First-principles data

## monoclinic B2F3Gd3O6 [C2/c]
r2SCAN results
shear modulus μ: 56.3 GPa
elastic modulus: 149 GPa
Poisson coefficient: 0.32
volumetric mass density: 6.63 g/cm3
K: 134 GPa
universal anisotropy: 0.17
lab value: density = 6.628 g/cm³ (single crystal, 293 K, X-ray density, single-crystal X-ray diffraction)